rev-vdW-DF2//r²SCAN+rVV10 run on bare amorphous Al2O3, tricarbonyl(trimethylenemethane)ruthenium adsorbed on a full inhibitor layer of aniline (bound by aniline → C6H6N* + H*; 2.7 per nm²), 1.11 nm² cell (remark: not checked against measurements; one patch of a glass that a learned potential made) finished: ΔE_ads for the molecularly adsorbed state (negative = stable) = -0.87 eV
RPBE//r²SCAN+rVV10 run on bare NiAl(110), reaction Ru(tmm)(CO)3 → C7H5O3Ru* + H* (by C-H scission; Ru(tmm)(CO)3 = tricarbonyl(trimethylenemethane)ruthenium), 0.92 nm² cell (remark: not checked against measurements) finished: E(adsorbed products) − E(separated reactants), with the surface annealed = 1.40 eV